According to the study of a defect (r2SCAN, against HSE06's band edges, with one trapped carrier's self-interaction removed), Li on the Mg site (Li<sub>Mg</sub>) in Mg<sub>2</sub>SSe (I-42d) has a defect formation energy at mid-gap under the most favorable growth conditions of 0.42 eV.
According to the study of a defect (r2SCAN, against HSE06's band edges), H in an interstitial position (H<sub>i</sub>) in IrNaS<sub>2</sub> (P-3m1) has a defect formation energy at mid-gap under the most favorable growth conditions of 2.05 eV and an E<sub>f</sub>(H_i⁺) at the VBM referenced to H<sub>2</sub>(g) of 0.94 eV.
According to the study of a defect (r2SCAN+rVV10, against HSE06's band edges), Sb on the Te site (Sb<sub>Te</sub>) in Bi<sub>4</sub>Cl<sub>3</sub>IO<sub>12</sub>Te<sub>4</sub> (P1) has a defect formation energy at mid-gap under the most favorable growth conditions of 1.00 eV.
According to the study of a defect (r2SCAN, against HSE06's band edges), interstitial H in CdTiO3 (Pna21) has a defect formation energy at mid-gap under the most favorable growth conditions of 0.27 eV.
At the the study of a defect (r2SCAN, against HSE06's band edges) level, H in an interstitial position (H<sub>i</sub>) in La<sub>3</sub>O<sub>6</sub>Sc (R-3) shows a defect formation energy at mid-gap under the most favorable growth conditions of 0.90 eV.
At the the study of a defect (r2SCAN+rVV10, against HSE06's band edges) level, P on the S site (P<sub>S</sub>) in Cs<sub>2</sub>HfS<sub>4</sub> (Pbca) shows a defect formation energy at mid-gap under the most favorable growth conditions of 2.87 eV.
According to the study of a defect (r2SCAN, against HSE06's band edges), interstitial Ag in SrLaAlTiO6 (R3) has a defect formation energy at mid-gap under the most favorable growth conditions of 6.49 eV and an interstitial incorporation energy of silver from its elemental phase, with the Fermi level at the centre of the band gap of 6.49 eV.
At the the study of a defect (r2SCAN, against HSE06's band edges, with one trapped carrier's self-interaction removed) level, H in an interstitial position (H<sub>i</sub>) in hexaindium heptasulfide (P2<sub>1</sub>/m) shows a defect formation energy at mid-gap under the most favorable growth conditions of 1.35 eV.
At the the study of a defect (r2SCAN, against HSE06's band edges) level, O vacancy in Hf2ZrO6 (P21/c) shows a defect formation energy at mid-gap under the most favorable growth conditions of -0.91 eV.
According to the study of a defect (r2SCAN, against HSE06's band edges), Sb on the Te site (Sb<sub>Te</sub>) in silicon ditelluride (I-42d) has a defect formation energy at mid-gap under the most favorable growth conditions of 1.47 eV.
According to the study of a defect (r2SCAN, against HSE06's band edges), N on O's site in Ca2RhNbO6 (P21/c) has a defect formation energy at mid-gap under the most favorable growth conditions of 3.37 eV.
At the the study of a defect (r2SCAN, against HSE06's band edges) level, N on O's site in Ba2BiTaO6 (C2/m) shows a defect formation energy at mid-gap under the most favorable growth conditions of 2.45 eV.
At the the study of a defect (r2SCAN, against HSE06's band edges) level, H in an interstitial position (H<sub>i</sub>) in Al<sub>27</sub>AsBeC<sub>20</sub> (Cm) shows a defect formation energy at mid-gap under the most favorable growth conditions of 1.12 eV.
According to the study of a defect (r2SCAN+rVV10, against HSE06's band edges), N on the O site (N<sub>O</sub>) in lithium arsenate (Pmn2<sub>1</sub>) has a defect formation energy at mid-gap under the most favorable growth conditions of 2.97 eV.
At the the study of a defect (r2SCAN+rVV10, against HSE06's band edges, with one trapped carrier's self-interaction removed) level, Ca on the Y site (Ca<sub>Y</sub>) in BaO<sub>5</sub>PdY<sub>2</sub> (P4/mbm) shows a defect formation energy at mid-gap under the most favorable growth conditions of -0.42 eV.
At the the study of a defect (r2SCAN, against HSE06's band edges) level, N on O's site in LaMoO5 (P21/c) shows a defect formation energy at mid-gap under the most favorable growth conditions of 4.01 eV.
According to the study of a defect (r2SCAN, against HSE06's band edges), H in an interstitial position (H<sub>i</sub>) in Ag<sub>2</sub>SiTe<sub>4</sub>Zn (I-4) has a defect formation energy at mid-gap under the most favorable growth conditions of 1.63 eV.
At the the study of a defect (r2SCAN, against HSE06's band edges) level, interstitial F in Ca2Al6O11 (P42/mnm) shows a defect formation energy at mid-gap under the most favorable growth conditions of 3.67 eV and an interstitial incorporation energy of fluorine from its elemental phase, with the Fermi level at the centre of the band gap of 0.13 eV.
At the the study of a defect (r2SCAN+rVV10, against HSE06's band edges) level, Na on the Cd site (Na<sub>Cd</sub>) in Cd<sub>5</sub>Cs<sub>4</sub>MgTe<sub>8</sub> (I222) shows a defect formation energy at mid-gap under the most favorable growth conditions of 0.05 eV.
At the the study of a defect (r2SCAN, against HSE06's band edges) level, H in an interstitial position (H<sub>i</sub>) in BaO<sub>7</sub>Si<sub>3</sub> (P2<sub>1</sub>/c) shows a defect formation energy at mid-gap under the most favorable growth conditions of 0.75 eV.
At the the study of a defect (r2SCAN+rVV10, against HSE06's band edges) level, Al on the Sn site (Al<sub>Sn</sub>) in Li<sub>2</sub>O<sub>7</sub>Sn<sub>3</sub> (P-1) shows a defect formation energy at mid-gap under the most favorable growth conditions of 1.31 eV.
According to the study of a defect (r2SCAN+rVV10, against HSE06's band edges), H in an interstitial position (H<sub>i</sub>) in Ag<sub>2</sub>Te<sub>4</sub>W (I-42m) has a defect formation energy at mid-gap under the most favorable growth conditions of 1.62 eV.
At the the study of a defect (r2SCAN, against HSE06's band edges) level, P on the S site (P<sub>S</sub>) in Ba<sub>6</sub>Cu<sub>3</sub>Ge<sub>4</sub>Li<sub>7</sub>MgS<sub>24</sub>Si<sub>2</sub> (P1) shows a defect formation energy at mid-gap under the most favorable growth conditions of 1.01 eV and an acceptor-related emission peak energy of 1.70 eV.
According to the study of a defect (r2SCAN+rVV10, against HSE06's band edges), interstitial H in MgCd3Te4 (I-42m) has a defect formation energy at mid-gap under the most favorable growth conditions of 1.94 eV.
According to the study of a defect (r2SCAN+rVV10, against HSE06's band edges), interstitial H in CdBe4Te5 (Pmn21) has a defect formation energy at mid-gap under the most favorable growth conditions of 1.42 eV.
According to the study of a defect (r2SCAN, against HSE06's band edges), Ar in an interstitial position (Ar<sub>i</sub>) in O<sub>7</sub>SbSc<sub>2</sub>Y (Cmcm) has a defect formation energy at mid-gap under the most favorable growth conditions of 6.98 eV and an interstitial formation energy at mid-gap (elemental reference) of 6.98 eV.
According to the study of a defect (r2SCAN+rVV10, against HSE06's band edges), H in an interstitial position (H<sub>i</sub>) in Be<sub>2</sub>CuGaHgTe<sub>5</sub> (P2<sub>1</sub>) has a defect formation energy at mid-gap under the most favorable growth conditions of 1.66 eV.
At the the study of a defect (r2SCAN, against HSE06's band edges, with one trapped carrier's self-interaction removed) level, Cu in an interstitial position (Cu<sub>i</sub>) in Mg<sub>2</sub>O<sub>4</sub>Zr (P4<sub>1</sub>22) shows a defect formation energy at mid-gap under the most favorable growth conditions of 2.44 eV and an interstitial incorporation energy of copper from its elemental phase, with the Fermi level at the centre of the band gap of 2.44 eV.
According to the study of a defect (r2SCAN+rVV10, against HSE06's band edges), H in an interstitial position (H<sub>i</sub>) in As<sub>2</sub>S<sub>2</sub>Te (P2<sub>1</sub>/c) has a defect formation energy at mid-gap under the most favorable growth conditions of 1.37 eV.
At the the study of a defect (r2SCAN, against HSE06's band edges) level, Fe on the Ga site (Fe<sub>Ga</sub>) in GaMg<sub>2</sub>N<sub>4</sub>P (Pmn2<sub>1</sub>) shows a defect formation energy at mid-gap under the most favorable growth conditions of 1.10 eV.
According to the study of a defect (r2SCAN+rVV10, against HSE06's band edges), Si on the In site (Si<sub>In</sub>) in CdGeIn<sub>2</sub>N<sub>4</sub> (I-42m) has a defect formation energy at mid-gap under the most favorable growth conditions of -0.54 eV.
According to the study of a defect (r2SCAN, against HSE06's band edges), Ca on La's site in Li3La4ZnSbO4Te3 (Cm) has a defect formation energy at mid-gap under the most favorable growth conditions of -0.06 eV.